{"formula": "orthorhombic Al₃AgPtRu", "sg": "Amm2", "xc": "BEEF-vdW", "N(E) within ~0.2 eV of EF [states/eV per atom]": 0.497}
{"formula": "Zr2NbAu", "sg": "P4/mmm", "xc": "r2SCAN+SOC", "N(E) within ~0.2 eV of EF [states/eV per atom]": 0.978}
{"formula": "orthorhombic Ti₂Si₃", "sg": "Fdd2", "xc": "rSCAN", "N(E) within ~0.2 eV of EF [states/eV per atom]": 0.560}
{"formula": "cubic V₃ZrC₄", "sg": "Pm3̄m", "case": "at the lattice parameters of ZrTa₃C₄", "xc": "PBEsol", "N(E) within ~0.2 eV of EF [states/eV per atom]": 0.678}
{"formula": "tetragonal GaCdPt₂", "sg": "P4/mmm", "xc": "LAK", "N(E) within ~0.2 eV of EF [states/eV per atom]": 0.273}
{"formula": "monoclinic MoP₂ (molybdenum diphosphide)", "sg": "C2/m", "case": "+3% (001) biaxial strain, out-of-plane dimension fixed", "xc": "TASK", "N(E) within ~0.2 eV of EF [states/eV per atom]": 0.271}
{"formula": "tetragonal AgCrHf", "sg": "P4/nmm", "case": "at the lattice parameters of HfNbAg", "xc": "PBEsol", "N(E) within ~0.2 eV of EF [states/eV per atom]": 0.806}
{"formula": "orthorhombic AlPtMo₅Nb", "sg": "Pmm2", "xc": "AM05", "N(E) within ~0.2 eV of EF [states/eV per atom]": 0.889}
{"formula": "tetragonal Al₃Au₄", "sg": "I4/mmm", "xc": "PBEsol", "N(E) within ~0.2 eV of EF [states/eV per atom]": 0.153}
{"formula": "LiZrIn6", "sg": "P4/mmm", "xc": "LDA", "N(E) within ~0.2 eV of EF [states/eV per atom]": 0.376}
{"formula": "orthorhombic WNb₂Si₆", "sg": "C222", "case": "at the lattice parameters of V₂WSi₆", "xc": "HSE06", "N(E) within ~0.2 eV of EF [states/eV per atom]": 0.210}
{"formula": "tetragonal NiFe₅", "sg": "P4/mmm", "case": "uniaxially strained by +3% along [001]", "xc": "LDA", "remark": "not the ground state", "N(E) within ~0.2 eV of EF [states/eV per atom]": 0.886, "spin polarization ratio near the Fermi energy [%]": -23.58, "largest local magnetic moment (spin contribution) [μ_B]": 2.450}
{"formula": "Cr3Si-type Nb₃Sb", "case": "(110)-plane biaxial strain: +2.4%", "xc": "optB86b-vdW", "N(E) within ~0.2 eV of EF [states/eV per atom]": 0.597, "strain energy [meV/atom]": 18.00, "direction-averaged in-plane stress σip (positive for tension) [GPa]": 6.450}
{"formula": "orthorhombic V₂TaSi₆", "sg": "C222", "xc": "r2SCAN", "N(E) within ~0.2 eV of EF [states/eV per atom]": 0.450}
{"formula": "Si2GeSn", "sg": "P3m1", "case": "-1% biaxial strain in the (10-10) plane", "xc": "r2SCAN", "N(E) within ~0.2 eV of EF [states/eV per atom]": 0.080, "strain energy [meV/atom]": 2.686, "direction-averaged in-plane stress σip (positive for tension) [GPa]": -1.694}
{"formula": "cubic RhTi₃", "sg": "Fm3̄m", "xc": "HSE06", "remark": "not the ground state", "N(E) within ~0.2 eV of EF [states/eV per atom]": 0.312, "spin polarization ratio near the Fermi energy [%]": -43.61, "VRH shear modulus G [GPa]": 76.80, "Hill-averaged Young's modulus [GPa]": 197.9, "elastic stiffness constant C11 [GPa]": 288.4, "elastic stiffness constant C12 [GPa]": 90.01}